Calculated properties

Na2H4NiSe2O10 (space group P-1, triclinic), Te substituting for Se (TeSe), 1 out of 4; DFT (r2SCAN) (remark: doubtful: the cell isn't fully relaxed); net spin magnetization integrated over the cell: 4 μ_B; largest single-site spin moment (m_max): 1.709 μ_B
(100) FePt2Ni surface (space group I-4m2, tetragonal), 3.7 Å thick; AM05; work function Φ: 4.85 eV
Zr2CN (space group P3m1), neutral Zr vacancy (site 3 of 6), 36-atom cell; DFT (r2SCAN); average displacement of first-nearest-neighbor atoms away from the defect site: 0.143 Å; greatest distance moved by any host atom: 0.161 Å
Zr4TiNbN6 (space group P3m1, trigonal), neutral Ti monovacancy (VTi), 48 atoms per supercell, pure elements as reference; r²SCAN+rVV10 (remark: doubtful: it includes the strain energy of another functional's geometry); E_f: 2.94 eV
Ag8Ga (space group I4/mmm, tetragonal), neutral antisite Ga on the Ag sublattice (GaAg) (next to 10 Ag and 2 Ga), 27 atoms/cell; hybrid DFT (HSE06); density of states within about 0.4 eV of the Fermi energy: 0.239 states/eV per atom
NbFeSe2 (space group P21/c, monoclinic), isolated sheet, 2L; DFT-LDA; density of states within about 0.2 eV of the Fermi energy: 0.534 states/eV per atom; spin polarization near the Fermi level: -7.97 %; largest single-site spin moment (m_max): 1.905 μ_B
(001) Mn2Fe surface (space group C2/c, monoclinic), 3.9 Å thick; r²SCAN+rVV10; density of states within about 0.2 eV of the Fermi energy: 1.063 states/eV per atom
Y4CoGa3 (space group Pmm2, orthorhombic), neutral antisite Co on the Ga sublattice (CoGa) (site 2 of 3), 32 atoms per supercell, pure elements as reference; hybrid DFT (HSE06) (remark: doubtful: it includes the strain energy of another functional's geometry); E_f: 2.26 eV
Y4AgAl3, thin (110)-oriented layer, about 10 Å thick, with indium in place of the outermost aluminum; DFT (r2SCAN); density of states within about 0.2 eV of the Fermi energy: 0.675 states/eV per atom
(0001) Co2Ga2Sn surface (space group P-3m1, trigonal), 4.9 Å thick; mBEEF; work function Φ: 4.93 eV
(100) Ti4MoN4 surface (space group I4/m, tetragonal), 13.2 Å thick; vdW-DF-cx; density of states within about 0.2 eV of the Fermi energy: 0.451 states/eV per atom
SiGe (space group Fmmm), (110) surface, 12.7 Å film, hydrogen-capped; BEEF-vdW; calculated smallest direct gap: 1.089 eV
Ru4Pt3 (space group I4/mmm), neutral Ru vacancy (site 2 of 2), 35-atom cell; r²SCAN+D3(BJ)-ATM; density of states within about 0.4 eV of the Fermi energy: 0.935 states/eV per atom
FePtMn3Ni3 (space group Pm); DFT (PBEsol) (remark: doubtful: the cell and its end members may not have kept one structure); formation energy referenced to the P-6m2 phases of FePtNi6 and FePtMn6: 109.4 meV atom⁻¹
MgHgZn2Te3Se (space group P1, triclinic); PET-MAD-S 1.6+D3(BJ) (machine-learned potential); mean atomic volume: 29.2 Å3/atom
(10-10) Sc2ZrO surface (space group P63/mmc, hexagonal), 13.6 Å thick; r²SCAN+D3(BJ); work function Φ: 2.94 eV
Ni7In3 (space group C2/m); PET-OMat-S (machine-learned potential); mean atomic volume: 13.5 Å3/atom
(100) ordered Ta0.5Nb0.5Ge2 surface (space group C2/m, monoclinic), 8.5 Å thick; hybrid DFT (HSE06); calculated band gap: 0.00 eV
YAu6Al (space group C2/m, monoclinic); DFT (PBEsol); cell parameter a: 9.228 Å; b-axis lattice constant: 4.302 Å; lattice parameter c: 7.857 Å
Ga2BN2As (space group Imm2, orthorhombic); DFT (PBEsol); Hill shear modulus: 99.27 GPa; aggregate Young's modulus Y (VRH): 246.8 GPa; polycrystalline Poisson's ratio ν (Hill average): 0.243; vL (polycrystal): 7.107 km/s; transverse elastic wave velocity in the polycrystal: 4.140 km/s; Debye temperature derived from elastic moduli: 595.6 K
Sr2PdCuAs4 (space group Amm2, orthorhombic); hybrid DFT (HSE06) (remark: doubtful); density of states within about 0.2 eV of the Fermi energy: 0.337 states/eV per atom
Ti6TaSiC4 (space group P-6m2), Nb substituting for Ta, 1 in 4; DFT (r2SCAN); substitution energy: -0.02 eV
SiTe2 (space group P21/c), sheet, 2 layers; rVV10; cleavage energy: 0.37 J m-2
PdNi2InSb (space group P3m1, trigonal), neutral antisite In on the Pd sublattice (InPd), 30 atoms/cell; DFT (r2SCAN); average displacement of first-nearest-neighbor atoms away from the defect site: 0.074 Å; greatest distance moved by any host atom: 0.288 Å
Nb4NiInC2 (space group P-6m2, hexagonal); OFR2; density of states within about 0.4 eV of the Fermi energy: 0.509 states/eV per atom
TaPd5Ag2 (space group Fmmm); DFT (r2SCAN); calculated band gap: 0.00 eV
Ru3CuAl4 (space group P4/mmm, tetragonal), neutral Ru monovacancy (VRu) (site 3 of 3), 32 atoms per supercell, pure elements as reference; r²SCAN+D3(BJ)-ATM; E_f: 1.56 eV
(010) SrCuBiS3 surface (space group P21/m, monoclinic), 7.9 Å thick; MACE-MPA-0+D3(BJ) (machine-learned potential); γ_surf: 0.76 J m-2
Mg9LaSc2 (space group C2/m), neutral Sc vacancy, 36-atom cell, from the pure elements; DFT (r2SCAN); E_f: 1.83 eV
(100) CoGaGe surface (space group P4/nmm, tetragonal), 3.9 Å thick; hybrid DFT (HSE06) (remark: doubtful); work function Φ: 4.55 eV
(010) Zr2ZnAl surface (space group Amm2, orthorhombic), 10.1 Å thick; hybrid DFT (HSE06) (remark: doubtful: it includes the strain energy of another functional's geometry); γ_surf: 1.84 J m-2
Hf3ZrCo2 (space group Pmc21), Ni substituting for Co (next to 5 Hf and 2 Zr), 1 in 8; optB88-vdW (remark: doubtful: it includes the strain energy of another functional's geometry); substitution energy: 0.02 eV